Simulation summary

film of amorphous Mg0.6La0.4O1.2 on monolayer MoSe2; r2SCAN with hybrid band edges (remark: a learned potential made the glass; this method failed its lab check); conduction-band edge of the insulator above that of the semiconductor 3.105 eV; valence-band edge of the semiconductor above that of the insulator 0.489 eV